Simulation summary

An O atom (in OH; bonded to H, and to Si of the surface; one of 2 alike) of reacted H2O2 (split into 2 × OH (on Si)) on H/Si(111) (1 ML, one H on each top Si) (adsorbate coverage of 0.87 per nm²) was studied in r2SCAN ΔSCF on r2SCAN+rVV10 geometries (remark: not checked against measurements; other products may be lower), where its O 1s binding energy shift relative to the O atom bonded to H and O in gas-phase H₂O₂ equals -4.24 eV, its initial-state part of the O 1s shift (relative to O bonded to H and O in gaseous H2O2) equals -1.57 eV and its final-state (screening) part of the O 1s shift (relative to O bonded to H and O in gaseous H2O2) equals -2.67 eV.
the second transition state in the aqueous cleavage of the Ge-Si bond of GeF3-SiH3 (a cluster model of SiGe) by HF (3 further explicit waters, etchant at 1 mol/L, associative path; at this point: Ge-O forms, Ge-Si breaks and H transfer) was studied in ωB97M-V/SMD//B3LYP-D4, where its Wiberg bond order (WBO) of the germanium–silicon bond to the leaving group equals 0.42, its intrinsic atomic orbital partial charge on the central germanium atom equals 1.67 e, its IAO charge on the leaving Si equals 0.42 e and its bond order (Wiberg) of the nascent Ge–O bond equals 0.38.
An O atom (neighbours Ga at 1.80 Å (which has 3 O), Ga at 1.83 Å (4 O), Zn at 2.01 Å (4 O); 2.52 Å from the defect) at an O vacancy (charge +1; the missing O was bonded to 3 Ga; nearest metals Ga at 1.9 Å, Ga at 1.9 Å, Ga at 2.2 Å, Ga at 2.9 Å and Zn at 3.4 Å) in amorphous InGaZnO₄ quenched at 3 K/ps was studied in r2SCAN meta-GGA (remark: a learned potential made the glass; this form is never the stable one in HSE06), where its Ns↑ − Ns↓ in the atom's PAW sphere equals 0.005 electrons and its p-electron spin moment of the atom within its PAW sphere equals 0.064 electrons.
gaseous Mo(Me-amd)2 (name: bis(N,N'-dimethylacetamidinato)molybdenum) was studied in ωB97X-D3(BJ), where its Mo–N distance (center to ligand) equals 2.178 Å, its smallest N–Mo–N valence angle equals 61 deg and its max. bond angle N-Mo-N equals 180 deg.